{"compound": "Sr3MnFeO7", "space_group": "I4mm", "system": "N substituting for O (next to 1 Fe and 1 Mn), 1 in 28", "method": "vdW-DF-cx", "remark": "doubtful", "net spin moment of the cell [μB]": 25.56}
{"compound": "hexagonal MgYAl", "space_group": "P-62m", "system": "(10-10) surface plane, 12.6 Å thick film", "method": "LDA", "remark": "doubtful: it includes the strain energy of another functional's geometry", "surface energy [J/m²]": 1.5}
{"compound": "tetragonal La₅Ag₄Al", "space_group": "P4/mmm", "system": "(101) surface plane, 11.0 Å thick film", "method": "PBEsol", "density of states within about 0.2 eV of the Fermi level [states/eV per atom]": 1.054}
{"compound": "rhombohedral La₃LuO₆", "space_group": "R-3", "system": "neutral native Lu interstitial (Luᵢ), simulation box of 40 atoms", "method": "r²SCAN+rVV10", "net spin moment of the cell [μB]": 1, "largest spin moment on one atom [μB]": 0.027}
{"compound": "trigonal Ca₃Al₃Si₂NbO₁₄", "space_group": "P321", "system": "Pb substitutional on Al (Pb_{Al}), substituted fraction x = 1/6", "method": "HSE06", "substitution energy [eV]": 7.5}
{"compound": "monoclinic Ba₂Ir₂BSn₂", "space_group": "C2/m", "system": "Pb substitutional on Sn (Pb_{Sn}), substituted fraction x = 1/8", "method": "HSE06", "density of states within about 0.4 eV of the Fermi level [states/eV per atom]": 0.311}
{"compound": "triclinic ordered AlP₀.₅As₀.₅", "space_group": "P-1", "method": "HISS+SOC", "density of states within about 0.4 eV of the Fermi level [states/eV per atom]": 0.126}
{"compound": "tetragonal InAl₄PSb₄", "space_group": "I-4", "method": "MGGAC", "computed smallest direct gap [eV]": 2.201}
{"compound": "tetragonal MnNiP", "space_group": "P4/nmm", "system": "(001) surface plane, 11.6 Å thick film", "method": "r2SCAN", "surface energy [J/m²]": 1.1}
{"compound": "tetragonal HfVAu₄", "space_group": "P4/mmm", "system": "(101) surface plane, 6.4 Å thick film", "method": "PBEsol", "surface energy [J/m²]": 1.8}
{"compound": "Cu2Ag4Au2Al", "space_group": "Cm", "method": "r2SCAN", "mean distance from Au to its 12 nearest neighbours [Å]": 2.833, "mean distance from Cu to its 12 nearest neighbours [Å]": 2.800}
{"compound": "hexagonal Y₄InSnC₂", "space_group": "P-6m2", "system": "Si substitutional on In (Si_{In}), substituted fraction x = 1/4", "method": "vdW-DF2", "density of states within about 0.4 eV of the Fermi level [states/eV per atom]": 0.469}
{"compound": "tetragonal Hf₂TiGa₂", "space_group": "P4/mbm", "system": "Si substitutional on Ga (Si_{Ga}), substituted fraction x = 1/12", "method": "PBEsol", "substitution energy [eV]": -1.0}
{"compound": "Pd7GaAs2", "space_group": "I4/mmm", "system": "Si substituting for Ga, 1 in 5", "method": "r2SCAN", "substitution energy [eV]": 0.4}
{"compound": "orthorhombic Zr₄IrRhCo₂", "space_group": "Amm2", "method": "MACE-MPA-0 (machine-learned potential)", "transverse speed of sound in a polycrystal [km/s]": 2.130, "elastic Debye temperature [K]": 274.5}
{"compound": "monoclinic Rb₄In₄Po₃Te", "space_group": "Cm", "method": "r2SCAN", "density [g/cm³]": 5.176, "mean distance to the nearest neighbour [Å]": 3.239, "lattice constant a [Å]": 9.238, "lattice constant b [Å]": 11.07, "lattice constant c [Å]": 10.03, "β of the conventional cell [°]": 103.3}